DFT results

hexagonal Zr5Sn3P in P6_3/mcm, substitutional Bi on the P site, site fraction 1/4 by DFT (r2SCAN) → a-axis lattice constant 8.657 angstrom, cell length c 5.988 angstrom, average bond length at the dopant site (6 nearest neighbors) 2.850 angstrom, relative change in volume per atom 1.939 %